DFT results

## W(110)/monoclinic HfO₂(010)/W(110) with an excess of 5.6 O atoms nm⁻², H on O's site (1.8 Å into the monoclinic HfO2(010) from the electrode's outer plane; nearest its centre are H at 0.0 Å, W at 1.9 Å and Hf at 2.1 Å) in a stack
PBEsol on r2SCAN geometries results
remark: atoms' shifts narrowly missed their lab check; one small model of the interface; includes a wider rearrangement of the stack
initial-state W 4f binding-energy shift caused by the defect (one atom 1.9 Å from the defect's centre): -0.44 eV
initial-state Hf 4f binding-energy shift caused by the defect (one atom 2.1 Å from the defect's centre): -0.12 eV
initial-state Hf 4f binding-energy shift caused by the defect (one atom 2.2 Å from the defect's centre): -0.24 eV
initial-state O 1s binding-energy shift caused by the defect (one atom 2.4 Å from the defect's centre): 0.08 eV
initial-state O 1s binding-energy shift caused by the defect (one atom 2.5 Å from the defect's centre): -0.19 eV
initial-state O 1s binding-energy shift caused by the defect (one atom 2.7 Å from the defect's centre, the lower in value of 2 sorts there): -0.87 eV